Computed values

HSE06 predicts that a C dangling bond (backed by three Si, a C adatom over a second-layer C) with added H near the interface of SiO2 on the polar faces of 4H-SiC (model 2) (0.4 Å into the amorphous SiO<sub>2</sub> from interface 1, the Si face (0001) of 4H-SiC against SiO<sub>2</sub>) (remark: one site in one model; one charge is only metastable; a lower structure may be missing; the defect moves or rebonds away from this site; this method missed its lab check) has a +1/0 CTL referenced to the 4H-SiC VBM of -0.07 eV.